DFT results

| formula | space group | case | method | calculated electronic band gap [eV] |
|---|---|---|---|---|
| BaAuO2 | P63/mmc | - | HISS | 0.00 |
| MgScCu$_2$ | Fm$\bar{3}$m, no. 225 | (111) plane strained biaxially by +2%, remaining dimensions unchanged | HSE06 | 0.00 |